Computed values

When the formation of C* and O* from CO* on Ir(211) already covered by 9.1 CO per nm² (surface cell area 1.09 nm²) is calculated with harmonic transition-state theory on rev-vdW-DF2 (remark: this method missed its lab check on clean surfaces' barriers), the decadic logarithm of the forward rate coefficient in s⁻¹ at 200 °C is -15.5, the decadic logarithm of the forward rate coefficient in s⁻¹ at 300 °C is -10.6, the decadic logarithm of the forward rate coefficient in s⁻¹ at 400 °C is -7.1, the log10(k_rev/s⁻¹) at 300 °C, per site at unit coverages is 3.9 and the log₁₀ of the reaction probability per gas-surface collision at 300 °C, without blocking by the layer is -13.3. When Si₂H₆* dissociating to SiH₃SiH₂* + H* on Rh(111) at 2.5 Me-amd/nm² (1.57 nm² cell, Me-amd: N,N'-dimethylacetamidinate) is calculated with harmonic transition-state theory on optB88-vdW//rev-vdW-DF2 (remark: the same calculation in rev-vdW-DF2 missed its lab check on clean surfaces' barriers; it may split as it lands; the saddle has no imaginary mode on a rigid slab; the saddle is mainly another motion than the bond's breaking; further bonds break past the saddle), the decadic logarithm of the forward rate coefficient in s⁻¹ at 200 °C is 9.4, the decadic logarithm of the forward rate coefficient in s⁻¹ at 300 °C is 9.8 and the decadic logarithm of the forward rate coefficient in s⁻¹ at 400 °C is 10.0.